DFT results

Q: What does r2SCAN meta-GGA give for neutral Vac_Zr in B1 zirconium(III) nitride (under zirconium-rich conditions)?
A: The unrelaxed formation energy is 3.50 eV and the change of net moment is 0.0 μB.

Task: estimate the HSE06 hybrid DFT result for a random alloy of Zn0.375Mg0.625Se (space group P6_3mc).
Answer: calculated band gap 3.17 eV

Q: What does r²SCAN+rVV10 give for SnAsSe4 (space group C2/m)?
A: The nearest neighbours (As–Se) is 2.64 Å and the nearest neighbours (Sn–Se) is 2.68 Å.

Task: estimate the HSE06 hybrid DFT result for Sr3CaI8 (space group R-3m).
Answer: calculated layer band gap 5.09 eV